Simulation summary

## two-atom system of uncharged O and Au in free space, lowest state found, referenced to the free atoms
scalar-relativistic CCSD(T) results
remark: not checked against measurements
interaction energy (1.1 Å apart): 35.77 eV
interaction energy (1.2 Å apart): 19.97 eV
interaction energy (1.3 Å apart): 10.30 eV
interaction energy (1.4 Å apart): 4.522 eV
interaction energy (1.5 Å apart): 1.206 eV
interaction energy (1.6 Å apart): -0.604 eV

## addition channel of the gas-phase MoO2Cl2 + CH3OH reaction leading to MoO(CH3O)(OH)Cl2
ωB97X-D3(BJ) results
reaction entropy at 298 K and 1 bar: -163.1 J/(mol K)
zero-point contribution to the reaction enthalpy: 3.8 kJ/mol